| Crystal | System | Theory | Remark | Harmonic frequency [cm^-1] |
|---|---|---|---|---|
| hydroxylated α-cristobalite SiO$_{2}$(101) (single silanols, 4.9 OH/nm²) | band of the antisymmetric N-C stretch of CH3 bonded to N (mixed with the rock of CH3 bonded to N; one mode per cell) at the reacting site after the step O-Hf(C5H5)(NMe2)2* → O-HfH(C5H5)(NMe2)* + MeN=CH2 (earlier: HfCp(NMe2)3 binds at O-H and loses NMe2 as HNMe2), 1.6 nm² cell | r²SCAN+rVV10 | such values missed their lab check in r2SCAN+rVV10; the product may have lower forms | 1181 |